First-principles data

crystal, symmetry, theory, result
Ag3Sn, Imm2, r²SCAN, ε2 at 0.5 eV excluding the intraband (Drude) term 49; ε2 at 0.75 eV excluding the intraband (Drude) term 54; ε2 at 1 eV excluding the intraband (Drude) term 32; ε2 at 1.25 eV excluding the intraband (Drude) term 29; ε2 at 1.5 eV excluding the intraband (Drude) term 29; ε2 at 2 eV excluding the intraband (Drude) term 18
La₃O₄Te, "P4/mmm, tetragonal", r²SCAN, ε2 at 3 eV excluding the intraband (Drude) term 0.01; ε2 at 5 eV excluding the intraband (Drude) term 3.3
La₂RuC₄, "Ibam, orthorhombic", r²SCAN, ε2 at 0.5 eV excluding the intraband (Drude) term 17; ε2 at 0.75 eV excluding the intraband (Drude) term 24; ε2 at 1 eV excluding the intraband (Drude) term 20; ε2 at 1.25 eV excluding the intraband (Drude) term 15; ε2 at 1.5 eV excluding the intraband (Drude) term 13; ε2 at 2 eV excluding the intraband (Drude) term 13
Sc₃Mg₂Rh, "Cmmm, orthorhombic", r²SCAN, ε2 at 3 eV excluding the intraband (Drude) term 9.3; ε2 at 5 eV excluding the intraband (Drude) term 7.8
NbZn₂, "P6₃/mmc, hexagonal", r²SCAN, ε2 at 0.5 eV excluding the intraband (Drude) term 66; ε2 at 0.75 eV excluding the intraband (Drude) term 46; ε2 at 1 eV excluding the intraband (Drude) term 45; ε2 at 1.25 eV excluding the intraband (Drude) term 44; ε2 at 1.5 eV excluding the intraband (Drude) term 38; ε2 at 2 eV excluding the intraband (Drude) term 19
Zr₆GeTe₂, "P6̄2m, hexagonal", r²SCAN, ε2 at 0.5 eV excluding the intraband (Drude) term 66; ε2 at 0.75 eV excluding the intraband (Drude) term 41; ε2 at 1 eV excluding the intraband (Drude) term 25; ε2 at 1.25 eV excluding the intraband (Drude) term 31; ε2 at 1.5 eV excluding the intraband (Drude) term 36; ε2 at 2 eV excluding the intraband (Drude) term 29
Ta₂Nb₃C₄, "C2/m, monoclinic", r²SCAN, ε2 at 3 eV excluding the intraband (Drude) term 16; ε2 at 5 eV excluding the intraband (Drude) term 11
Ni₆GaGe, "Fm3̄m, cubic", r²SCAN, ε2 at 0.5 eV excluding the intraband (Drude) term 34; ε2 at 0.75 eV excluding the intraband (Drude) term 63; ε2 at 1 eV excluding the intraband (Drude) term 78; ε2 at 1.25 eV excluding the intraband (Drude) term 67; ε2 at 1.5 eV excluding the intraband (Drude) term 49; ε2 at 2 eV excluding the intraband (Drude) term 27
Fe₂AlSi, "Fm3̄m, cubic", r²SCAN, ε2 at 3 eV excluding the intraband (Drude) term 12; ε2 at 5 eV excluding the intraband (Drude) term 7.3
V₂WFe, "Pmma, orthorhombic", r²SCAN, ε2 at 0.5 eV excluding the intraband (Drude) term 58; ε2 at 0.75 eV excluding the intraband (Drude) term 55; ε2 at 1 eV excluding the intraband (Drude) term 52; ε2 at 1.25 eV excluding the intraband (Drude) term 43; ε2 at 1.5 eV excluding the intraband (Drude) term 37; ε2 at 2 eV excluding the intraband (Drude) term 28
Ca₃Zn₂P₄, "C2/m, monoclinic", r²SCAN, ε2 at 0.5 eV excluding the intraband (Drude) term 0.62; ε2 at 0.75 eV excluding the intraband (Drude) term 0.50; ε2 at 1 eV excluding the intraband (Drude) term 0.47; ε2 at 1.25 eV excluding the intraband (Drude) term 0.82; ε2 at 1.5 eV excluding the intraband (Drude) term 1.0; ε2 at 2 eV excluding the intraband (Drude) term 2.1
AgSnTe₂, "R3̄m, rhombohedral", r²SCAN+rVV10, ε2 at 3 eV excluding the intraband (Drude) term 35; ε2 at 5 eV excluding the intraband (Drude) term 3.7
Y₃Ru₂Si₄, "C2/m, monoclinic", r²SCAN, ε2 at 0.5 eV excluding the intraband (Drude) term 40; ε2 at 0.75 eV excluding the intraband (Drude) term 40; ε2 at 1 eV excluding the intraband (Drude) term 31; ε2 at 1.25 eV excluding the intraband (Drude) term 25; ε2 at 1.5 eV excluding the intraband (Drude) term 18; ε2 at 2 eV excluding the intraband (Drude) term 14
Ca₂Pd₄ZnSb₃, "P4̄m2, tetragonal", r²SCAN, ε2 at 0.5 eV excluding the intraband (Drude) term 72; ε2 at 0.75 eV excluding the intraband (Drude) term 36; ε2 at 1 eV excluding the intraband (Drude) term 22; ε2 at 1.25 eV excluding the intraband (Drude) term 19; ε2 at 1.5 eV excluding the intraband (Drude) term 19; ε2 at 2 eV excluding the intraband (Drude) term 9.1
La₆Se₅S, "C2/m, monoclinic", r²SCAN+rVV10, ε2 at 0.5 eV excluding the intraband (Drude) term 36; ε2 at 0.75 eV excluding the intraband (Drude) term 11; ε2 at 1 eV excluding the intraband (Drude) term 5.0; ε2 at 1.25 eV excluding the intraband (Drude) term 2.9; ε2 at 1.5 eV excluding the intraband (Drude) term 2.5; ε2 at 2 eV excluding the intraband (Drude) term 2.1
La₃Pd₂Sn₃, "Cmcm, orthorhombic", r²SCAN, ε2 at 0.5 eV excluding the intraband (Drude) term 37; ε2 at 0.75 eV excluding the intraband (Drude) term 30; ε2 at 1 eV excluding the intraband (Drude) term 25; ε2 at 1.25 eV excluding the intraband (Drude) term 22; ε2 at 1.5 eV excluding the intraband (Drude) term 19; ε2 at 2 eV excluding the intraband (Drude) term 18
Sr₂Pd₂ZnGa, "Ibam, orthorhombic", r²SCAN, ε2 at 0.5 eV excluding the intraband (Drude) term 74; ε2 at 0.75 eV excluding the intraband (Drude) term 43; ε2 at 1 eV excluding the intraband (Drude) term 23; ε2 at 1.25 eV excluding the intraband (Drude) term 17; ε2 at 1.5 eV excluding the intraband (Drude) term 18; ε2 at 2 eV excluding the intraband (Drude) term 11
WMo₂MnB₄, "Amm2, orthorhombic", r²SCAN, ε2 at 0.5 eV excluding the intraband (Drude) term 69; ε2 at 0.75 eV excluding the intraband (Drude) term 48; ε2 at 1 eV excluding the intraband (Drude) term 39; ε2 at 1.25 eV excluding the intraband (Drude) term 33; ε2 at 1.5 eV excluding the intraband (Drude) term 31; ε2 at 2 eV excluding the intraband (Drude) term 26
Re₃Pd, "P6₃/mmc, hexagonal", r²SCAN, ε2 at 3 eV excluding the intraband (Drude) term 33; ε2 at 5 eV excluding the intraband (Drude) term 16
Ti₄Mn₃Cu, "Pmmm, orthorhombic", r²SCAN, ε2 at 0.5 eV excluding the intraband (Drude) term 69; ε2 at 0.75 eV excluding the intraband (Drude) term 52; ε2 at 1 eV excluding the intraband (Drude) term 30; ε2 at 1.25 eV excluding the intraband (Drude) term 21; ε2 at 1.5 eV excluding the intraband (Drude) term 16; ε2 at 2 eV excluding the intraband (Drude) term 14
ordered Mg₂.₅Zn₂.₅Rh, "C2/m, monoclinic", r²SCAN, ε2 at 0.5 eV excluding the intraband (Drude) term 62; ε2 at 0.75 eV excluding the intraband (Drude) term 42; ε2 at 1 eV excluding the intraband (Drude) term 25; ε2 at 1.25 eV excluding the intraband (Drude) term 21; ε2 at 1.5 eV excluding the intraband (Drude) term 17; ε2 at 2 eV excluding the intraband (Drude) term 27
Y₂Ag₃, "I4/mmm, tetragonal", r²SCAN, ε2 at 0.5 eV excluding the intraband (Drude) term 62; ε2 at 0.75 eV excluding the intraband (Drude) term 38; ε2 at 1 eV excluding the intraband (Drude) term 13; ε2 at 1.25 eV excluding the intraband (Drude) term 14; ε2 at 1.5 eV excluding the intraband (Drude) term 17; ε2 at 2 eV excluding the intraband (Drude) term 12
Sc8PtGa2, C2/m, r²SCAN, ε2 at 3 eV excluding the intraband (Drude) term 10; ε2 at 5 eV excluding the intraband (Drude) term 6.6
ScMg2Al, Cmcm, r²SCAN, ε2 at 0.5 eV excluding the intraband (Drude) term 45; ε2 at 0.75 eV excluding the intraband (Drude) term 39; ε2 at 1 eV excluding the intraband (Drude) term 28; ε2 at 1.25 eV excluding the intraband (Drude) term 34; ε2 at 1.5 eV excluding the intraband (Drude) term 35; ε2 at 2 eV excluding the intraband (Drude) term 21
Hf₂ZrCu, "P4/mmm, tetragonal", r²SCAN, ε2 at 3 eV excluding the intraband (Drude) term 13; ε2 at 5 eV excluding the intraband (Drude) term 8.9
MgFe4P12, Im-3, r²SCAN, ε2 at 0.5 eV excluding the intraband (Drude) term 28; ε2 at 0.75 eV excluding the intraband (Drude) term 14; ε2 at 1 eV excluding the intraband (Drude) term 7.2; ε2 at 1.25 eV excluding the intraband (Drude) term 5.4; ε2 at 1.5 eV excluding the intraband (Drude) term 6.0; ε2 at 2 eV excluding the intraband (Drude) term 8.6
Mg5Pd, P-62m, r²SCAN, ε2 at 0.5 eV excluding the intraband (Drude) term 81; ε2 at 0.75 eV excluding the intraband (Drude) term 28; ε2 at 1 eV excluding the intraband (Drude) term 14; ε2 at 1.25 eV excluding the intraband (Drude) term 14; ε2 at 1.5 eV excluding the intraband (Drude) term 26; ε2 at 2 eV excluding the intraband (Drude) term 23
Ag5Al2, C2/m, r²SCAN, ε2 at 3 eV excluding the intraband (Drude) term 8.8; ε2 at 5 eV excluding the intraband (Drude) term 3.5
Sr₃Ag₄In₄, "Immm, orthorhombic", r²SCAN, ε2 at 0.5 eV excluding the intraband (Drude) term 96; ε2 at 0.75 eV excluding the intraband (Drude) term 45; ε2 at 1 eV excluding the intraband (Drude) term 28; ε2 at 1.25 eV excluding the intraband (Drude) term 21; ε2 at 1.5 eV excluding the intraband (Drude) term 18; ε2 at 2 eV excluding the intraband (Drude) term 6.6
Cu₂MgMnS₄, "I4̄2m, tetragonal", r²SCAN, ε2 at 0.5 eV excluding the intraband (Drude) term 45; ε2 at 0.75 eV excluding the intraband (Drude) term 20; ε2 at 1 eV excluding the intraband (Drude) term 6.8; ε2 at 1.25 eV excluding the intraband (Drude) term 2.9; ε2 at 1.5 eV excluding the intraband (Drude) term 1.6; ε2 at 2 eV excluding the intraband (Drude) term 0.81
AgIn3Sn2Se8, R3m, r²SCAN+rVV10, ε2 at 0.5 eV excluding the intraband (Drude) term 5.8; ε2 at 0.75 eV excluding the intraband (Drude) term 6.2; ε2 at 1 eV excluding the intraband (Drude) term 0.98; ε2 at 1.25 eV excluding the intraband (Drude) term 1.7; ε2 at 1.5 eV excluding the intraband (Drude) term 3.5; ε2 at 2 eV excluding the intraband (Drude) term 3.7
Mg₃Al₁₃, "Amm2, orthorhombic", r²SCAN, ε2 at 3 eV excluding the intraband (Drude) term 7.0; ε2 at 5 eV excluding the intraband (Drude) term 1.3